Simulation summary

We ran DD-PBE0 on anatase-type tin dioxide and found that its calculated minimum direct band gap is 4.415 eV. In experiments on SnO2 (P42/mnm), the band gap is 3.6 eV (bulk).
We ran GFN1-xTB (tight binding) on SiGe2 (C2221) and found that its Voigt–Reuss–Hill shear modulus is 38.38 GPa, its Young's modulus (Voigt–Reuss–Hill average) is 94.76 GPa, its VRH Poisson's ratio is 0.234, its estimated Vickers hardness (empirical correlation) is 5.795 GPa, its longitudinal wave velocity of the polycrystalline aggregate is 4.993 km s⁻¹ and its transverse acoustic velocity vT in polycrystalline form is 2.941 km s⁻¹.
We ran DFT (r2SCAN) on manganese cobalt phosphide (MnCoP2) (P4/mmm) (pressurized to 6 GPa) and found that its atomic volume is 10 Å^3/atom.
When Ga3AlPBi3 (Pmm2) is calculated with DFT (LDA), the density of states N(E) averaged over approximately EF ± 0.2 eV is 0.085 states/eV per atom.
When C7H3IN4 (P21) (pressurized to 3 GPa) is calculated with GLLB-SC (remark: doubtful), the direction-averaged hole mass mh (harmonic mean) is 1.126 mₑ.
We ran DFT (r2SCAN) on CuBeSe2 (I-42d) (-1% uniaxial strain along [110]) and found that its unit cell dimension a is 5.335 Å, its c-axis lattice parameter is 10.49 Å, its ρ is 5.129 g/cm3, its mean NN distance is 2.264 Å, its min. Cu–1NN distance is 2.368 Å and its maximum first-shell bond length around copper is 2.369 Å.
We ran DFT (LDA) on calcium indium iodide (CaInI3) (R3m) and found that its direction-averaged hole mass mh (harmonic mean) is 1.174 mₑ.
When GeSi4C (Imm2) (uniaxially strained by +0.8% along [010]) is calculated with DFT (r2SCAN), the atomic volume is 17 Å^3/atom.
We ran SOGGA11 on Fe2BiO (I41/amd) (remark: doubtful: it includes the strain energy of another functional's geometry) and found that its formation energy per atom is -0.2 eV per atom.
We ran DFT (PBEsol) on lanthanum yttrium hafnium oxide (LaY3Hf4O14) (R-3m) and found that its electron effective mass m* is 0.65 mₑ.
When Ca2TiSnPN3 (Pm) ((001) in-plane biaxial strain of +2.4%, no out-of-plane cell relaxation) is calculated with PET-OMAD-S (machine-learned potential), the ΔE vs. the undeformed cell is 12.93 meV/atom and the half-trace of the in-plane stress tensor (compression negative) is 5.530 GPa.
When titanium niobium aluminum nitride (Ti3NbAl2N2) (P3m1) is calculated with PET-MAD-S 1.6 (machine-learned potential), the incompressibility is 148 GPa.